Simulation summary

hydroxylated monoclinic HfO2(001) surface (7.6 bridging OH/nm²), surface Hf atom (bonded to 7 O, and to N of the adsorbate; 1.3 Å below the adsorbate-free surface's top heavy atom) beside intact adsorbed N2H4, adsorbed at an areal density of 0.95/nm² by r²SCAN+rVV10 → smallest bond length d(Hf–O) 2.04 Å, Hf-O bond length (max) 2.36 Å, Hf–N bond length to the adsorbate 2.45 Å